First-principles data

Calculations on triclinic FeSi22O44(PO4) in P1, #1 with HSE06, on the structure from r2SCAN, of the electrons alone, at long wavelengths yield a refr. index of 1.546 and a linear birefringence of 0.014.
With r2SCAN, we obtain for W3Ni4Pd4 in Immm an average volume per atom of 13.4 Å^3/atom.
With r2SCAN, we obtain for orthorhombic Hf4TlC2Bi3 in Amm2, #38 a formation energy from the elements of -0.54 eV atom⁻¹.
With G₀W₀@r2SCAN, we obtain for cubic Mg2SiS4 in Fd-3m, #227 a lowest direct QP gap from one-shot GW starting from r2SCAN of 3.04 eV and an energy difference between the lowest direct and fundamental quasiparticle gaps (G₀W₀, r²SCAN starting point) of 0.00 eV.